Computed values

| crystal | space group | case | method | remark | result |
|---|---|---|---|---|---|
| Pd5CuBi2 intermetallic | Pmma, #51 | - | DFT-r2SCAN | - | Fermi-level DOS projected onto Pd 4d orbitals (per eV per Pd atom) 0.39; Fermi-level DOS projected onto Cu 3d orbitals (per eV per Cu atom) 0.10; Fermi-level DOS projected onto Bi 6s orbitals (per eV per Bi atom) 0.080; Fermi-level DOS projected onto Bi 6p orbitals (per eV per Bi atom) 0.55 |
| trigonal iron thiogallate | - | - | r²SCAN+rVV10 shifted to the HSE06 gap | - | refractive index n (λ → ∞) 2.58; high-frequency relative permittivity 6.66; n(589 nm) 2.29; birefringence Δn at long wavelengths 0.033; optical anisotropy Δn (589 nm) 0.927; threshold energy for direct absorption of 1 per micrometer 1.90 eV |
| BaIrSn intermetallic | C2/m, #12 | - | DFT-r2SCAN | - | imaginary dielectric function ε2 (interband only) at 0.5 eV 34; imaginary dielectric function ε2 (interband only) at 0.75 eV 26; imaginary dielectric function ε2 (interband only) at 1 eV 22; imaginary dielectric function ε2 (interband only) at 1.25 eV 17; imaginary dielectric function ε2 (interband only) at 1.5 eV 17; imaginary dielectric function ε2 (interband only) at 2 eV 13 |
| nickel manganese iridium oxide (Ni2MnIrO8) | Cmmm, #65 | 193Ir Mössbauer spectrum | DFT-r2SCAN | - | isomer shift (IS) at the Ir site relative to Ir metal 0.96 mm/s |
| calcium tungsten boride (CaW2B6) | Immm, #71 | - | DFT-r2SCAN | - | volume-normalized absorption cross section of a small nanosphere in water (400–700 nm) 17 μm²/μm³; volume-normalized absorption cross section of a small nanosphere in water (700–1350 nm) 7.5 μm²/μm³ |
| HfPd2Zn2 intermetallic | C2/c, #15 | - | DFT-r2SCAN | - | electric field gradient (EFG) Vzz at hafnium nuclei 15.9 ×10²¹ V/m²; (Vxx − Vyy)/Vzz at the Hf site 0.29; modulus of the hafnium nuclear quadrupole coupling e²Qq/h 1299 MHz; highest ν_NQR(Hf) 276 MHz; electric field gradient (EFG) Vzz at palladium nuclei -3.66 ×10²¹ V/m²; (Vxx − Vyy)/Vzz at the Pd site 0.69 |
| Ce2P3N7 | C2/c, #15 | - | DFT-r2SCAN | - | average atomic basin volume of cerium from Bader analysis 18.3 Å^3; average atomic basin volume of phosphorus from Bader analysis 3.5 Å^3; average atomic basin volume of nitrogen from Bader analysis 14.2 Å^3 |
| W6Mn7 intermetallic | R-3m, #166 | - | DFT-r2SCAN | metallic, and in good metals electrons carry most of the heat | ratio of bulk to shear moduli (K/G) 1.45; speed of sound (longitudinal) 5.08 km s⁻¹; shear wave velocity 3.05 km s⁻¹; average elastic wave velocity vm 3.37 km s⁻¹; θD 419 K; κL,min 1.1 W/(m K) |